Calculated properties

| formula | symmetry | case | method | remark | result |
|---|---|---|---|---|---|
| rock salt ZnO with Ge on 4.17% of the cation sites and compensating vacancies on 4.17% of the cation sites | - | stress-free, one quasi-random Zn44Ge2O48 cell | LDA | not checked against measurements | lattice constant a 4.209 angstrom |
| sphalerite-type AlN with Sr and Si occupying 8.33% and 8.33% of the cation sublattice, respectively | - | fully relaxed, single Al40Sr4Si4N48 SQS | r2SCAN+rVV10 | not checked against measurements | lattice constant a 4.440 angstrom |
| rutile TiO2 with 2 Ga for Ti and 1 O vacancy in 8 formula units | - | lowest arrangement found, (110) film clamped to the lattice of IrO2, space group P1, the ideal rutile cell's axes a ≤ b | LDA | not checked against measurements; for one orientation of the dopants; the film keeps a shear from its dopants' order | a 4.430 angstrom; unit cell parameter b 4.449 angstrom; lattice parameter c 3.140 angstrom |
| S-substituted zinc blende Zn0.67Mg0.33O (8.33% of anion sites) | - | fully relaxed, single Zn32Mg16O44S4 SQS | GGA-PBEsol | not checked against measurements | lattice constant a 4.617 angstrom |
| TiAl | P4/mmm | L10 structure, under a constant hydrostatic tension of 2 GPa | r²SCAN | - | a 3.998 angstrom; lattice parameter c 4.086 angstrom |
| layered hexagonal (held flat) AlN with Ga on 8.33% of the cation sites and La on 8.33% of the cation sites | - | stress-free, one quasi-random Al40Ga4La4N48 cell | r²SCAN | not checked against measurements | lattice constant a 3.373 angstrom; lattice constant c 4.376 angstrom |
| rock salt AlN with Hf on 2.08% of the cation sites and C on 2.08% of the anion sites | - | stress-free, one quasi-random Al47HfCN47 cell | r²SCAN | not checked against measurements | lattice constant a 4.060 angstrom |
| planar-constrained hexagonal h-GaN with 8.33% of the cations replaced by In | - | lattice-matched in plane to wurtzite (0001), biaxially strained by -1%, one SQS supercell (Ga44In4N48) | r²SCAN | not checked against measurements | lattice constant a 3.182 angstrom; lattice constant c 5.361 angstrom |
| AlN in the NaCl (B1) structure containing 4.17% antimony on the metal sites | - | fully relaxed, single Al46Sb2N48 SQS | r²SCAN | not checked against measurements | lattice constant a 4.097 angstrom |
| perovskite CaTiO3 with 2 Ba for Ca and 2 Hf for Ti in 8 formula units | - | one quasi-random cell, stress-free, space group Cc, pseudocubic axes a ≤ b ≤ c | LDA | not checked against measurements | a 3.857 angstrom; unit cell parameter b 3.857 angstrom; lattice parameter c 3.906 angstrom; volume per f.u. 58.10 Å³ |
| perovskite SrTiO3 with 4 Sr replaced by Nd and 4 Ti by Al in a supercell of 8 formula units | - | one SQS realization, cell and ions fully relaxed at 0 GPa, Cc, axes a_pc ≤ b_pc ≤ c_pc | LDA | not checked against measurements | a 3.767 angstrom; unit cell parameter b 3.795 angstrom; lattice parameter c 3.795 angstrom; volume per f.u. 54.25 Å³; average bond angle at anions shared by neighboring octahedra 165.2 deg; maximum deviation of the cell angles from 90° 0.4 deg |
| rock salt Zn0.67Mg0.33O with Sc on 12.5% of the cation sites and compensating vacancies on 6.25% of the cation sites | - | stress-free, one quasi-random Zn23Mg16Sc6O48 cell | r2SCAN+rVV10 | not checked against measurements | lattice constant a 4.263 angstrom |